Sc2TiGa in P4/mmm | HSE | calculated E_gap: 0.00 eV